formula & symmetry & functional & total-energy difference E − E(ordered I-4m2) [meV per atom] \\
\hline
SnBi2Se4 & Cccm & PBEsol & -8.453 \\
orthorhombic In3PAs2 & #21 & PET-MAD-S 1.6 (machine-learned potential) & -1.018 \\